Computed values

| Formula | Space group | Theory | Computed direct band gap [eV] |
|---|---|---|---|
| SnAs2S2 | R-3m, no. 166 | HSE | 1.31 |